Within PBE, Ge11C3 in Cm (remark: doubtful: it includes the strain energy of another functional's geometry) is found to have a formation energy of 0.4 eV/atom. PbGeAs2 in R3m was studied in r²SCAN+D3(BJ), where its density equals 5.899 g/cm³, its mean distance to the nearest neighbour equals 2.504 Å, its lattice constant a equals 3.964 Å, its lattice constant c equals 26.66 Å and its mean distance from the Ge site to its 4 nearest neighbours equals 2.488 Å.